Computed values

single gas-phase pair of neutral Hf and W atoms, lowest-energy state found, ratio of the interatomic potential to the unscreened nuclear repulsion by scalar-relativistic r2SCAN (remark: not checked against measurements; lacks spin-orbit coupling, which matters here) -> screening function of the repulsive pair potential at 1.1 Å 0.00218, screening function of the repulsive pair potential at 1.2 Å 0.00143, screening function of the repulsive pair potential at 1.3 Å 0.000919, screening function of the repulsive pair potential at 1.4 Å 0.000576, screening function of the repulsive pair potential at 1.5 Å 0.000346, screening function of the repulsive pair potential at 1.6 Å 0.000192